Calculated properties

A full inhibitor layer of chlorotrimethylsilane (bound by SiMe3Cl + H* → SiC3H9* + HCl) on amorphous HfO2 with 6.7 OH per nm² (1.19 nm² cell, 2.5 molecules per nm²) was studied in r2SCAN+rVV10 (remark: this method missed its lab check on layers' densities and losses; one patch of a glass that a learned potential made), where its mean reaction energy per molecule equals -0.22 eV and its reaction energy of putting back the most weakly held molecule equals -0.06 eV. Within r2SCAN+rVV10, a full inhibitor layer of butylphosphonic acid (bound by BuPO3H2 → BuPO3H2*) on O-terminated TiN(111) with 1 ML O on the sites of the next N layer and H on 1/3 of the O atoms (A = 1.62 nm², θ = 4.9 molecules nm⁻²) (remark: this method missed its lab check on layers' densities and losses) is found to have a mean reaction energy per molecule of -1.81 eV and a reaction energy of putting back the most weakly held molecule of -1.62 eV. Within r2SCAN+rVV10, a full inhibitor layer of benzenethiol (bound by PhSH → C6H5* + S* + ½ H2) on clean Mo(110) surface (A = 1.54 nm², θ = 2.0 molecules nm⁻²) (remark: this method missed its lab check on layers' densities and losses; the first product reacted further; this form may be reached only by further steps) is found to have a mean reaction energy per molecule of -5.46 eV and a reaction energy of putting back the most weakly held molecule of -4.95 eV. A full inhibitor layer of butanoic acid (bound by nPrCOOH + NH2* → C4H7O2* + NH3) on NH2/NH-terminated amorphous Si3N4 (4.3 NH2/nm², 4.3 NH/nm²) (A = 1.16 nm², θ = 4.3 molecules nm⁻²) was studied in HSE06-D3(BJ)//r2SCAN+rVV10 (remark: r2SCAN+rVV10 missed its lab check on layers' densities and losses; one patch of a glass that a learned potential made; the slab has a lower form), where its mean reaction energy per molecule equals -0.63 eV and its reaction energy of putting back the most weakly held molecule equals -0.46 eV. A full inhibitor layer of HCOOH (bound by HCOOH + OH* → CHO2* + H2O) on amorphous SiO2 with 4.1 OH per 100 Å² of surface (A = 1.45 nm², θ = 4.1 molecules nm⁻²) was studied in HSE06-D3(BJ)//r2SCAN+rVV10 (remark: r2SCAN+rVV10 missed its lab check on layers' densities and losses; one patch of a glass that a learned potential made; the full layer is unfavourable at 200 °C and 100 Pa; the slab has a lower form), where its mean reaction energy per molecule equals 0.26 eV and its reaction energy of putting back the most weakly held molecule equals 0.45 eV. Within r2SCAN+rVV10, a full inhibitor layer of butanethiol (bound by BuSH → C4H9S* + ½ H2) on clean Cu(110) surface (A = 1.08 nm², θ = 5.6 molecules nm⁻²) (remark: this method missed its lab check on layers' densities and losses) is found to have a mean reaction energy per molecule of -1.83 eV and a reaction energy of putting back the most weakly held molecule of -1.85 eV. Within ωB97M-V//r2SCAN+rVV10, a full inhibitor layer of butanal (bound by butanal → C4H8O*) on amorphous Al2O3 with 7.2 OH per 100 Å² of surface (A = 1.11 nm², θ = 4.5 molecules nm⁻²) (remark: r2SCAN+rVV10 missed its lab check on layers' densities and losses; one patch of a glass that a learned potential made; the slab has a lower form; this layer may not form) is found to have a mean reaction energy per molecule of -0.84 eV and a reaction energy of putting back the most weakly held molecule of -1.02 eV. A full inhibitor layer of ethanethiol (bound by EtSH → C2H5S* + ½ H2) on bare Ru(0001) (1.57 nm² cell, 6.3 molecules per nm²) was studied in RPBE//r2SCAN+rVV10 (remark: r2SCAN+rVV10 missed its lab check on layers' densities and losses), where its mean reaction energy per molecule equals -0.81 eV and its reaction energy of putting back the most weakly held molecule equals 0.35 eV. Within rev-vdW-DF2//r2SCAN+rVV10, a full inhibitor layer of bis(dimethylamino)dimethylsilane (bound by SiMe2(NMe2)2 → SiC4H12N* + C2H6N*) on clean W(110) surface (A = 1.48 nm², θ = 1.3 molecules nm⁻²) (remark: r2SCAN+rVV10 missed its lab check on layers' densities and losses) is found to have a mean reaction energy per molecule of -2.78 eV and a reaction energy of putting back the most weakly held molecule of -2.55 eV.